Computed values

Within r2SCAN+rVV10, a single Pt atom adsorbed on Ta(110) at a biaxial strain of −1.5% is found to have a d_min(adatom–Ta) at the lowest-energy adsorption site of 2.53 Å, an adsorption height at the most stable site, measured from the clean surface's topmost atom of 1.87 Å, a Bader charge at the most stable site of -1.05 e and a Hirshfeld spin moment (absolute value) of the adsorbed atom at its global-minimum adsorption site of 0.00 μ_B.